{"compound": "BaB2O4", "space_group": "R-3c", "expt.": "BaB2O4 (β, R3c): band gap = 6.2 eV (single crystal, 298 K, direct)", "method": "HSE06", "calculated band gap [eV]": 6.19}
{"compound": "monoclinic Cs2Pa2NpSe6", "space_group": "C2/m, No. 12", "method": "HSE06", "calculated band gap [eV]": 0.00}
{"compound": "rhombohedral Ba4MgIr3O12", "space_group": "R-3m, No. 166", "method": "HSE06", "calculated band gap [eV]": 0.53}
{"compound": "trigonal InMoO4", "space_group": "P-3m1, No. 164", "method": "GW (G₀W₀@r2SCAN)", "calculated band gap [eV]": 5.50}